According to PBE, a sheet of SnMoSe2Te2 has an average DOS within approximately ±0.2 eV of the Fermi level of 0.414 states/eV per atom.